| Compound | Symmetry | Theory | Maximum local spin moment [μ_B] |
|---|---|---|---|
| Rb₃Co₂F₇ | Fmm2 | r2SCAN | 2.760 |